DFT results

crystal; space group; functional; result
SnSeS; P63mc, no. 186; r2SCAN+rVV10; occupied S 3p band centre relative to the VBM -2.23 eV
UHSeI; R3m, no. 160; r2SCAN+rVV10; "occupied Se 4p band centre relative to the VBM -2.07 eV; number of 5p electrons per iodine atom in filled states 4.9; occupied I 5p band centre relative to the VBM -3.13 eV"
Rb3BiSe3; P213, no. 198; r2SCAN+rVV10; occupied Se 4p band centre relative to the VBM -0.83 eV
Bi3CrSe6; P21/m, no. 11; r2SCAN+rVV10; occupied Se 4p band centre relative to the VBM -2.79 eV
K2BaPuBr8; P2/m, no. 10; r2SCAN+U; "occupied Pu 5f band centre relative to the VBM -2.51 eV; number of 4p electrons per bromine atom in filled states 5.5; occupied Br 4p band centre relative to the VBM -1.61 eV"
Bi4MnS7; C2/m; DFT (r2SCAN); occupied S 3p band centre relative to the VBM -2.71 eV
stannite Cu2BeSnS4; -; DFT (r2SCAN); occupied S 3p band centre relative to the VBM -4.36 eV
In2Te3; Cm, no. 8; r2SCAN+rVV10; occupied Te 5p band centre relative to the VBM -2.24 eV
Rb3Ca2PaTe6; C2/m; r2SCAN+rVV10; "occupied Te 5s band centre relative to the VBM -9.46 eV; number of 5p electrons per tellurium atom in filled states 4.9; occupied Te 5p band centre relative to the VBM -1.06 eV"
K2LiGaBi2; Ibam, no. 72; r2SCAN+rVV10; "occupied Bi 6s band centre relative to the VBM -10.46 eV; number of 6p electrons per bismuth atom in filled states 4.1; occupied Bi 6p band centre relative to the VBM -1.66 eV"
YVSe2S2; P-1, no. 2; r2SCAN+rVV10; occupied S 3p band centre relative to the VBM -2.54 eV
LaCuSnSe3; Pnma, no. 62; DFT (r2SCAN); "occupied Sn 5s band centre relative to the VBM -5.76 eV; number of 5p electrons per tin atom in filled states 1.7; number of 4p electrons per selenium atom in filled states 4.6; occupied Se 4p band centre relative to the VBM -2.87 eV"
Cs3PaSe4; Cmmm, no. 65; r2SCAN+rVV10; occupied Se 4p band centre relative to the VBM -1.43 eV
ordered TlI0.2Cl0.8; C2/m, no. 12; r2SCAN+rVV10; occupied Cl 3p band centre relative to the VBM -2.30 eV
SrLaAuTe2Se; Cmcm, no. 63; r2SCAN+rVV10; "occupied Te 5s band centre relative to the VBM -10.69 eV; number of 5p electrons per tellurium atom in filled states 4.8; occupied Te 5p band centre relative to the VBM -2.13 eV; number of 4p electrons per selenium atom in filled states 4.9; occupied Se 4p band centre relative to the VBM -2.93 eV"
Rb2SiAs2; Ibam; r2SCAN+rVV10; occupied As 4p band centre relative to the VBM -2.16 eV